According to r2SCAN, a neutral vacant phosphorus site in EuAgP (P63/mmc) (pure-element reservoirs, 24-atom supercell) has a ΔEf of 3.2 eV. According to PBEsol, a neutral vacant nitrogen site (site 2 of 5) in GaAl4N5 (Cm) (pure-element reservoirs, 50-atom supercell) has a ΔEf of 4.7 eV. At the M06-SX level, Nb6TeS (Pm-3) (remark: doubtful: it includes the strain energy of another functional's geometry) shows a mixing energy relative to Nb3Te and Nb3S in the Pm-3n structure of 52.39 meV/atom. At the SG4 level, BeZn2CdSeTe3 (Cm) shows a V/N of 26 Å3/atom. At the PET-MAD-S 1.6+D3(BJ) (machine-learned potential) level, AlGaBi2V4O16 (P1) shows a bulk modulus B of 91 GPa. At the PBEsol level, a substitutional tantalum impurity at the zirconium site in Zr4NbGa3 (I4/mcm) (doped with 6.25% tantalum) shows a density of electronic states g(E) within roughly 0.4 eV on either side of the Fermi level of 0.924 states/eV per atom. According to r2SCAN, a substitutional copper impurity at the nickel site in SrNi2Al9 (P6/mmm) (1/12 substitution) has a density of electronic states g(E) within roughly 0.4 eV on either side of the Fermi level of 0.333 states/eV per atom. At the vdW-DF-cx level, the (11-20) surface of Hf3ZrC2N2 (R3m) (8.1 Å film) (remark: doubtful: it includes the strain energy of another functional's geometry) shows a surface energy of 3.6 J/m^2. At the MVS level, a (010) slab of Sc6Se5 (C2/m) (thickness t = 11.3 Å) shows a density of electronic states g(E) within roughly 0.2 eV on either side of the Fermi level of 0.705 states/eV per atom. At the vdW-DF level, Hf2IrAl3 (P63/mmc) shows a density of electronic states g(E) within roughly 0.4 eV on either side of the Fermi level of 0.815 states/eV per atom. According to HSE06, a (010) slab of Cd3O2S (Cc) (thickness t = 17.0 Å) has a calculated smallest direct gap of 1.497 eV. According to r2SCAN, a (010) slab of Zr2NiS4 (Cm) (thickness t = 9.1 Å) has a surface energy of 1.0 J/m^2. According to r2SCAN, a (101) slab of Zr4CuAs (P4/mcc) (thickness t = 4.1 Å) has a vacuum work function of 3.6 eV. According to HSE06, a (110) slab of sodium tetrafluoroaluminate (Cmcm) (thickness t = 7.1 Å) has a calculated smallest direct gap of 8.492 eV. At the r2SCAN level, a substitutional boron impurity at the carbon site in Nb2AuC (P63/mmc) (1/8 substitution) shows an a of 3.164 Å, a c-axis lattice parameter of 13.87 Å, a mean dopant–neighbour distance over the 6 closest atoms of 2.209 Å and a relative change in volume per atom of 0.431 %. According to LDA+SOC, Zr substituting for Pd in B2 PdAl (Pm-3m) (1 in 16) has a density of electronic states g(E) within roughly 0.4 eV on either side of the Fermi level of 0.413 states/eV per atom.